{"compound": "amorphous HfO2 with 6.7 F per nm²", "system": "surface F atom (bonded to Hf, and to Zr of the adsorbate; 0.8 Å below the adsorbate-free surface's top heavy atom; one of 2 alike) beside intact adsorbed ZrCl4, coverage 0.84 per nm²", "method": "r2SCAN ΔSCF on r2SCAN+rVV10 geometries", "remark": "its lab check passed, but had no case like this; one small patch, and a learned potential made the glass; the surface is metastable, as it has a lower form; a bond of the surface opens", "F 1s binding energy (referenced to the vacuum level of the adsorbate-free surface, calibrated to one measured line) [eV]": 691.36}